Crystal; System; Method; Remark; Result
OH-terminated amorphous Al2O3 (7.2 OH nm⁻²); "reaction O-H* + Mo(NMe2)4 → O-Mo(NMe2)3* + HNMe2 (Mo(NMe2)4 = tetrakis(dimethylamido)molybdenum) at a full inhibitor layer of (dimethylamino)trimethylsilane (bound by SiMe3(NMe2) + H* → SiC3H9* + C2H7N; 2.7 per nm²), less one molecule per cell,, 1.11 nm² of surface per supercell"; r2SCAN+rVV10; "its electronic state is in doubt; one patch of a glass that a learned potential made; the slab has a lower form"; "Bader charge of the reacting O atom at the transition state -1.46 e; Bader charge of the reacting H atom at the transition state 0.57 e; Bader charge of the reacting Mo atom at the transition state 1.96 e; Bader charge of the reacting N atom at the transition state -1.18 e"
OH-terminated amorphous SiO2 (4.1 OH nm⁻²); "reaction Mo(cht)(CO)3 → Mo(cht)(CO)2* + CO (Mo(cht)(CO)3 = tricarbonyl(cycloheptatriene)molybdenum) at a full inhibitor layer of bis(dimethylamino)dimethylsilane (bound by SiMe2(NMe2)2 + H* → SiC4H12N* + C2H7N; 2.1 per nm²), less one molecule per cell,, 1.45 nm² of surface per supercell"; r2SCAN+rVV10; "an unconfirmed saddle; one patch of a glass that a learned potential made; the reference layer relaxed to a lower form; the slab has a lower form"; "Bader charge of the reacting O atom at the transition state -1.67 e; Bader charge of the reacting Mo atom at the transition state 1.34 e; Bader charge of the reacting C atom at the transition state 1.16 e"
clean amorphous HfO2 surface; etch step NF3(g) → 2 F (each on 1 Hf) + NF (on 1 O) (NF3 breaking its N-F bond), periodic surface cell, 1.19 nm² in area; r2SCAN+rVV10; one patch of a glass that a learned potential made; "Bader charge of the reacting O atom at the transition state -1.29 e; Bader charge of the reacting Hf atom at the transition state 2.69 e; Bader charge of the reacting N atom at the transition state 0.89 e; Bader charge of the reacting F atom at the transition state -0.47 e"